We ran rev-vdW-DF2//r2SCAN+rVV10 on the reaction SiH2Cl* + H* → SiH2* + HCl(g) (elimination from an adsorbed fragment; the group's Cl leaves with the other site's H) at two bonded surface atoms (Si-SiH2Cl and C-H) on (11-20)-oriented 4H-SiC with an otherwise H-saturated surface (computational cell spanning 1.07 nm^2) (remark: not checked against measurements; the reference surface relaxed to a lower form) and found that its activation barrier is 3.49 eV and its reverse barrier (from the adsorbed products) is 0.75 eV. We ran TASK on r2SCAN geometries on anatase-phase TiO<sub>2</sub> (space group I41/amd) with 6.25% of the Ti atoms replaced by Ce (1.8×10²¹ cm⁻³) (regularly spaced neutral dopants, constrained to the pristine r2SCAN cell, no SO coupling) (remark: not checked against measurements) and found that its mean energy of the Ce f level in the conduction band (above the valence band edge) is 3.47 eV, its bottom of the Ce f level in the conduction band (above the valence band edge) is 3.13 eV, its top of the Ce f level in the conduction band (above the valence band edge) is 3.75 eV, its filling of the Ce f level in the conduction band is 0.0 % and its share on Ce of the Ce f level in the conduction band is 83 %. We ran DFT (r2SCAN) on an O atom (bonded to 2 Ga and 2 Zn; 2.96 Å from the defect) at an O vacancy holding one H (charge +1; as H on metal; the missing O was bonded to 2 Ga and 1 Zn; nearest metals Ga at 1.8 Å, Zn at 2.0 Å, Ga at 3.1 Å, Ga at 3.5 Å and Zn at 3.6 Å) in amorphous gallium zinc oxide with an atomic Ga:Zn ratio of 1:1 (remark: not checked against measurements; a learned potential made the glass; without the cell's charged background, about 0.2 eV higher per unit of positive charge; with the core hole its sign may differ) and found that its initial-state O 1s binding-energy shift (relative to its element's mean in the defect-free film) is 0.38 eV and its initial-state O 1s binding-energy shift (relative to the same atom without the defect) is -0.18 eV. We ran PBE0-D3(BJ)//ωB97X-D3(BJ) on the gas-phase dissociative electron attachment e⁻ + LaCl2(NHtBu) → LaCl2 + NHtBu⁻ (remark: not checked against measurements) and found that its thermochemical threshold energy at 0 K is 3.27 eV. We ran RPBE ΔSCF on r2SCAN+rVV10 geometries on a C atom (bonded to 2 H, C and Zn; C-C 1.53 Å, C-Zn 1.97 Å) of intact adsorbed ZnEt2 on O(2×2)/Ru(0001) surface with hcp-site O at 1/4 ML coverage (adsorbate coverage of 0.57 per nm²) (remark: not checked against measurements; at best metastable, as a reacted form is lower) and found that its core-level C 1s binding-energy shift (relative to C bonded to 2 H, C and Zn in gaseous ZnEt2, after adding the adsorbate-free surface's work function) is -1.31 eV. When Ni3Sn4 in C2/m (Ni3Sn4-type structure, axes b < c < a, β = 105°, in shear on (100) along [010], other stresses relaxed) is calculated with RPBE, the true shear stress (at 21% shear strain) is 7.07 GPa, the true shear stress (at 23.3% shear strain) is 7.27 GPa, the true shear stress (at 24.5% shear strain) is 7.24 GPa, the true shear stress (at 25.4% shear strain) is 7.14 GPa, the true shear stress (at 26.2% shear strain) is 5.39 GPa and the true shear stress (at 28% shear strain) is 3.98 GPa. We ran r2SCAN+rVV10//rev-vdW-DF2 on the reaction Hf(MeCp)* → Hf(cyclo[C(CH2)CHCHCHCH])* + H* on Hf/N-terminated HfN(100) (remark: the same calculation in rev-vdW-DF2 missed its lab check; the barrier may be too low, as DFT didn't follow the whole path) and found that its activation barrier from the adsorbed reactant is 0.92 eV. We ran r2SCAN+rVV10 on Sn-doped polar orthorhombic Hf<sub>0.5</sub>Zr<sub>0.5</sub>O<sub>2</sub> (Pca2₁) with Sn on 6.25% of cation sites (film constrained in plane to the (111) net of the polar phase, biaxially strained by -2%, own lowest-energy orientation, alloy modeled by one Hf<sub>15</sub>Zr<sub>15</sub>Sn<sub>2</sub>O<sub>64</sub> SQS) and found that its effective coordination number of Sn is 6.7, its mean bond length of Sn is 2.109 Å, its effective coordination number of Hf is 6.8, its mean bond length of Hf is 2.118 Å, its effective coordination number of Zr is 6.8 and its mean bond length of Zr is 2.132 Å. When a Cl atom (in Cl2Ti; bonded to Ti, and to 2 Zn of the surface) of the adsorbed product of the step TiCl3* → TiCl2* + Cl* (earlier: TiCl4 dissociates at its bond to Cl) on bare wurtzite ZnO(10-10) (coverage 0.75 per nm²) is calculated with r2SCAN ΔSCF on r2SCAN+rVV10 geometries (remark: its lab check passed, but had no case like this; the product may have lower forms), the core-level Cl 2p3/2 binding energy (from the vacuum level of the adsorbate-free surface, calibrated to one measured line) is 204.64 eV. We ran r2SCAN+rVV10 on rev-vdW-DF2 geometries on an ordered monolayer of the carboxylic acid C9H18O2 (R-COOH → RCOO* + ½ H2, R = octyl) on clean RuAl(110) surface (coverage 3.19 molecules nm⁻², 2 per surface cell) (remark: this kind of calculation missed its lab check; r2SCAN+rVV10's magnetism here may be an artefact; such changes were mostly too negative) and found that its change in work function on coating is -1.33 eV. We ran r2SCAN molecular dynamics on the recoil ejection of Mg from the surface of initially bare MgO(100), then modified (O replaced by 2 F: 2.8 per nm²) (kick along the outward normal to the Mg atom, which has 4 Mg-F bonds to the surface and is outermost, 1.41 nm² cell at 0 K, one trajectory after a recoil of 16.22 eV) and found that its kinetic energy of the Mg along the normal (at 46.64 fs) is 2.86 eV and its kinetic energy of the Mg along the normal (at 56.58 fs) is 2.22 eV. When an O atom (bonded to 3 Al at 1.73 to 1.90 Å; 4.3 Å from the defect's centre; 2.9 Å into the amorphous Al2O3 from the interface at the Ga face (0001) of GaN) at interstitial H (charge -1; 3.3 Å into the amorphous Al2O3 from the interface at the Ga face (0001) of GaN) in a stack of Al<sub>2</sub>O<sub>3</sub>-covered GaN(0001) is calculated with PBEsol ΔSCF on HSE06 geometries (remark: atoms' shifts narrowly missed their lab check; one small model of the interface; the glass has partly ordered; includes a wider rearrangement of the stack), the core-level O 1s binding-energy shift (relative to the same atom without the defect) is -0.08 eV, the initial-state part of the O 1s shift (relative to the same atom without the defect) is -0.07 eV and the final-state (screening) part of the O 1s shift (relative to the same atom without the defect) is -0.01 eV. When an O atom (bonded to C; one of 3 alike) of intact adsorbed dicobalt hexacarbonyl tert-butylacetylene on hydroxylated monoclinic HfO<sub>2</sub>(-111) surface (2.3 terminal OH/nm², 2.3 bridging OH/nm²) (adsorbate coverage of 0.76 per nm²) is calculated with r2SCAN ΔSCF on r2SCAN+rVV10 geometries (remark: its lab check passed, but had no case like this; less sure, as electrons probably drifted into a level that the hole pulls down), the core-level O 1s binding energy (from the vacuum level of the adsorbate-free surface, calibrated to one measured line) is 539.30 eV, the core-level O 1s binding-energy shift (relative to the substrate's own line) is 4.10 eV and the final-state (screening) part of the O 1s shift (relative to the substrate's own line) is 0.82 eV. We ran harmonic transition-state theory on rev-vdW-DF2 on the decomposition of Si<sub>3</sub>H<sub>8</sub>* to SiH<sub>3</sub>SiH<sub>2</sub>* + SiH<sub>3</sub>* on CH<sub>2</sub>CHCH<sub>2</sub>-covered Co/Si-terminated CoSi(100) at 3.4 CH<sub>2</sub>CHCH<sub>2</sub>/nm² (periodic surface cell of 1.17 square nanometres) (remark: this method missed its lab check on clean surfaces' barriers; the layer rearranges into a higher form than its reference, and a lower one may exist; the barrier may be far too high, as the path may not begin at the reactant's lowest pose; a lower path, on which other bonds change too, may exist) and found that its log10 of the backward rate constant in s⁻¹ (300 °C, per site at unit coverages) is -13.8. We ran LAK on r2SCAN geometries on an O atom (bonded to 2 Ga and 1 Zn; 3.78 Å from the defect) at an O vacancy (charge +2; the missing O was bonded to 3 Ga; nearest metals Ga at 2.0 Å, Ga at 2.1 Å, Ga at 2.7 Å, Ga at 2.9 Å and Ga at 3.3 Å) in amorphous gallium zinc oxide with an atomic Ga:Zn ratio of 5:1 (remark: such values missed their lab check; a learned potential made the glass; includes a lasting rearrangement of the glass) and found that its quadrupole coupling C_Q of ¹⁷O is 5.22 MHz. When an O atom (bonded to 1 In and 2 Ga; 3.44 Å from the defect) at an O vacancy holding one H (charge -1; as H on metal; the missing O was bonded to 2 In and 1 Ga; nearest metals Ga at 1.6 Å, In at 1.9 Å, In at 2.4 Å, In at 3.1 Å and Ga at 3.1 Å) in amorphous In-Ga oxide (In:Ga = 2:1) is calculated with DFT (r2SCAN) (remark: not checked against measurements; a learned potential made the glass; metals trap two of the electrons, and in HSE06 such forms are almost never as stable as charge +1; without the cell's charged background, about 0.2 eV higher per unit of positive charge; with the core hole its sign may differ), the initial-state O 1s binding-energy shift (relative to its element's mean in the defect-free film) is -0.04 eV and the initial-state O 1s binding-energy shift (relative to the same atom without the defect) is -0.12 eV. We ran r2SCAN ΔSCF on r2SCAN+rVV10 geometries on an N atom (bonded to H and 2 C, and to Ti of the surface) of intact adsorbed HNMe2 on OH-terminated anatase TiO<sub>2</sub>(001) (4.7 terminal OH nm⁻²) (adsorbate coverage of 0.78 per nm²) (remark: the real surface's full reconstruction is left out; at best metastable, as a reacted form is lower) and found that its core-level N 1s binding energy (from the vacuum level of the adsorbate-free surface, calibrated to one measured line) is 405.45 eV. We ran PBEsol ΔSCF on r2SCAN+rVV10 geometries on a surface O atom (bonded to Si, and to Si of the adsorbate; level with the adsorbate-free surface's top heavy atom) beside the adsorbed product of the step O-SiH2(NHtBu)* + O3 → O-SiH(NHtBu)(OOOH)* (earlier: SiH2(NHtBu)2 binds at O-H and loses NHtBu as tBuNH2) on SiO<sub>2</sub>(101) (α-cristobalite, single SiOH: 4.9 nm⁻²) (adsorbate coverage of 0.61 per nm²) (remark: its lab check passed, but had no case like this; the product may have lower forms) and found that its core-level O 1s binding energy (from the vacuum level of the adsorbate-free surface, calibrated to one measured line) is 538.03 eV and its core-level O 1s binding-energy shift (relative to the substrate's own line) is 0.09 eV. We ran r2SCAN+rVV10//rev-vdW-DF2 on the reaction Ta(CH<sub>3</sub>O)<sub>5</sub>(g) + 9/2 Al(CH<sub>3</sub>)<sub>3</sub>(g) → Al<sub>3</sub>Ta(s) + 3/2 Al(CH<sub>3</sub>O)(CH<sub>3</sub>)<sub>2</sub>(g) + 7/2 CO(g) + 21/2 CH<sub>4</sub>(g) (remark: this method missed its lab check, putting depositions too far uphill) and found that its electronic reaction energy is -0.11 eV, its reaction free energy with each gas at 1 bar (200 °C) is -5.69 eV, its reaction free energy with each gas at 1 bar (300 °C) is -6.77 eV and its reaction free energy with each gas at 1 bar (400 °C) is -7.82 eV. We ran DFT (r2SCAN) on N on O's site near the interface of amorphous Al2O3 on amorphous InGa3Zn2O8 (5.2 Å into the amorphous Al2O3 from interface 1, at a site bonded to 4 Al, Fermi level at the VBM of amorphous InGa3Zn2O8, against N2 molecules and O2 molecules) (remark: one site in one model; includes a wider rearrangement of the stack; not checked against measurements) and found that its formation energy (charge +3) is 3.05 eV and its formation energy (charge +2) is 3.73 eV. When a C atom (bonded to 3 H and N; one of 3 alike) of intact adsorbed NMe3 on ZrO<sub>2</sub>(-111) (monoclinic, hydroxylated, bridging OH at 4.5 nm⁻²) (adsorbate coverage of 0.75 per nm²) is calculated with HSE06 ΔSCF on r2SCAN+rVV10 geometries (remark: its lab check passed, but had no case like this), the core-level C 1s binding energy (from the vacuum level of the adsorbate-free surface, calibrated to one measured line) is 290.31 eV. When substitutional Cu on the Al site in rhombohedral AlLaO<sub>3</sub> (charge -2, atom: Al with 6 O at 1.80 to 1.93 Å, 3.9 Å from the defect) is calculated with r2SCAN ΔSCF (remark: such values missed their lab check, which had only other elements), the core-level Al 2p binding-energy shift (relative to the perfect crystal) is -0.49 eV, the initial-state part of the Al 2p shift (relative to the perfect crystal) is -0.43 eV and the final-state (screening) part of the Al 2p shift (relative to the perfect crystal) is -0.06 eV. When a Cl atom (in ClH2Si; bonded to Si; accepting an H bond from O) of reacted SiH2Cl2 (split into ClH3OSi (with OH from the slab, with no bond to the surface) and Cl (on Al)) on hydroxyl-covered α-Al<sub>2</sub>O<sub>3</sub>(0001) bearing 5.1 bridging and 5.1 terminal OH per nm² (adsorbate coverage of 0.73 per nm²) is calculated with r2SCAN on r2SCAN+rVV10 geometries (remark: other products may be lower), the Bader charge of Cl (ground state) is -0.77 e, the Bader charge of Cl (with the core hole, counting its charge) is 0.03 e and the adsorbate's gain of Bader electrons with the core hole (which overstates the charge transfer) is 0.12. When SiH2(NHtBu)2 adsorbed on Si0.5Ge0.5(100), with OH on each dimer's Si and H on its Ge, on alternate sides of the row (associative (non-dissociative) adsorption at 0.41 nm⁻²) is calculated with ωB97M-V//r2SCAN+rVV10 (remark: not checked against measurements; one random arrangement of the alloy), the adsorption energy (negative if bound) is -1.02 eV. When Ni at an interstitial site in 1T-HfS<sub>2</sub> is calculated with r2SCAN+rVV10, the Bader charge of the Ni atom (defect charge +2) is 0.94 e and the Bader charge of the Ni atom (defect charge 0) is 0.34 e. When substitutional vanadium on the Si site in sinoite (Si<sub>2</sub>N<sub>2</sub>O) (charge -1, spin 1, about C1 symmetry, nucleus: O with 1 Si at 1.59 Å and 1 V at 1.81 Å, 1.81 Å from the atom with the most spin) is calculated with hybrid DFT (HSE06), the principal ¹⁷O hyperfine value (smallest in size) is 2.88 MHz, the principal ¹⁷O hyperfine value (middle in size) is 4.73 MHz, the principal ¹⁷O hyperfine value (largest in size) is 6.32 MHz and the core-polarization part of the isotropic ¹⁷O hyperfine coupling is -0.01 MHz. When a Zn atom (bonded to 4 O; 2.49 Å from the defect) at interstitial H (charge +1; as a hydroxyl; nearest metals Zn at 2.2 Å, Zn at 2.4 Å, Zn at 2.4 Å, Zn at 2.5 Å and Zn at 3.2 Å) in amorphous In-Ga-Zn oxide (In:Ga:Zn = 2:1:3) is calculated with LAK on r2SCAN geometries (remark: such values missed their lab check; a learned potential made the glass; includes a lasting rearrangement of the glass), the quadrupole coupling C_Q of ⁶⁷Zn is -18.5 MHz. When gaseous BBrI (name: bromoiodoboron) is calculated with binary-encounter-Bethe (BEB) theory on G0W0 levels//ωB97X-D3(BJ) (remark: this method missed its lab check), the peak total electron-impact ionization cross section is 11.6 Å². We ran hybrid DFT (HSE06) on Ta on Cd's site in zinc-blende CdTe in F-43m (remark: spin-orbit coupling matters here, and is left out; less sure for a partly filled d or f shell; a charge may not be stable) and found that its transition level above valence band (+3/+2) is 0.13 eV and its transition level below conduction band (+3/+2) is 1.45 eV. When Sb on Zn's site in ZnInGaO4 in R3m (ordered model, charge +2, 1 unpaired electron, no free-carrier scattering, 1e20 defects/cm³, 300 K, relaxation-time approximation) is calculated with HSE06 (partly with r2SCAN force constants) + T-matrix and Boltzmann transport (remark: the same calculation in r2SCAN missed its lab check on dopants that give free carriers; the defect's scattering is probably a little low; leaves out scattering by the defect's spin or reorientation; the real, disordered material conducts heat much less well), the phonon frequency (below which 50% of the heat is carried) is 2.2 THz and the phonon mean free path (below which 50% of the heat is carried) is 44 nm. We ran RPBE on a 5-atom Sb cluster on bare CoSi2(111), ending in a Si-Co-Si trilayer (lowest form found, unreacted with the surface) (remark: the same calculation in r2SCAN+rVV10 missed its lab check) and found that its binding energy per atom against isolated adatoms (positive if bound) is -0.40 eV, its energy to detach one atom as an isolated adatom is -1.02 eV, its binding energy per atom against free atoms (positive if bound) is 2.88 eV and its energy to split into adsorbed clusters of 3 and 2 atoms is -1.01 eV. When gaseous SeH(OtBu) (name: (tert-butoxo)hydridoselenium) is calculated with binary-encounter-Bethe (BEB) theory on G0W0 levels//ωB97X-D3(BJ) (remark: not checked against measurements), the electron energy at the peak of the ionization cross section is 72 eV.